First-principles data

When cubic Ca$_{2}$AuSi (#225) is calculated with DFT (PBEsol) (remark: without LO-TO splitting), the ω$_{max}$(Γ) is 221 cm-1.

We ran r2SCAN meta-GGA on trigonal Ta$_{4}$Nb$_{5}$ (#164) and found that its volumetric mass density is 12.18 g/cc, its average nearest-neighbor distance is 2.834 Å, its a-axis lattice constant is 4.680 Å, its lattice parameter c is 8.539 Å and its mean distance between the Nb site and its first-shell neighbors is 2.961 Å.

When triclinic Ga$_{2}$Sb$_{2}$TeS$_{3}$Se$_{2}$ (#1) (using the Ga$_{2}$Al$_{2}$TeS$_{3}$Se$_{2}$ cell parameters) is calculated with evGW@r2SCAN, the theoretical minimum direct band gap is 1.146 eV.

When RbPBr6 (C2/m) (+3% biaxial strain in the (001) plane) is calculated with HSE06 hybrid DFT, the a-axis lattice constant is 11.53 Å, the lattice parameter b is 8.271 Å, the lattice parameter c is 8.648 Å, the volumetric mass density is 3.136 g/cc, the average nearest-neighbor distance is 2.507 Å and the shortest center-to-vertex distance in the Br coordination polyhedron is 2.336 Å.

When tetragonal LaLuNb$_{2}$S$_{8}$ (#82) is calculated with B3LYP, the theoretical band gap E$_{g}$ is 2.2 eV.

We ran EAM (force field) on monoclinic MgAg$_{2}$Al$_{2}$ (#12) (remark: doubtful: it relaxed to a cell whose proportions differ from the given one's by over 8%) and found that its frequency of the lowest Γ-point optical mode (negative values denote imaginary frequencies) is 24.27 cm-1.

We ran DFT-LDA on GeSi2 (P2/m) and found that its cell volume per atom is 20 A^3/atom.

When Mg4S2SeTe (C2/m) is calculated with PET-OMat-S (machine-learned potential), the frequency of the lowest Γ-point optical mode (negative values denote imaginary frequencies) is 68.70 cm-1.

We ran DFT (PBEsol) on rhombohedral yttrium orthoaluminate (YAlO$_{3}$) (#148) and found that its static dielectric constant κ is 16. As measured, YAlO3 (phase not stated) has a static permittivity of 16 (77 K, at 10 GHz).

When MoP2 (Cmc21) is calculated with SOGGA11, the cell volume per atom is 15 A^3/atom.

When rhombohedral RbCa$_{2}$O$_{6}$At (#148) (using the RbSr$_{2}$O$_{6}$At cell parameters) is calculated with r2SCAN+D3(BJ)-ATM, the static dielectric constant κ is 10.

We ran HISS on PdIn2 (Fm-3m) (remark: without LO-TO splitting) and found that its ω$_{max}$(Γ) is 153 cm-1.

When hexagonal Ti$_{2}$RhPtZn$_{2}$ (#187) is calculated with PET-OMat-S (machine-learned potential), the cell volume per atom is 15 A^3/atom.

We ran PBEsol+DMFT on MoRuAl (I4mm) and found that its maximum PM-phase persistent d-shell moment is 0.115 Bohr magnetons, its largest unscreened (instantaneous) d-shell local moment is 1.768 Bohr magnetons and its mass enhancement factor is 1.125.

We ran PET-OMat-S+D3(BJ) (machine-learned potential) on InAl5AsSb5 (P3m1) (at 6 GPa) and found that its cell volume per atom is 27 A^3/atom.

When V2CuGa (Pmmm) is calculated with r2SCAN meta-GGA, the density of electronic states g(E) within roughly 0.2 eV on either side of the Fermi level is 0.826 states/eV per atom, the ⟨v$_{F}$⟩ is 3.139 10⁵ m/s, the isotropically averaged Drude plasma energy is 4.790 eV and the (ρλ)_avg over directions is 8.664 10⁻¹⁶ Ω m².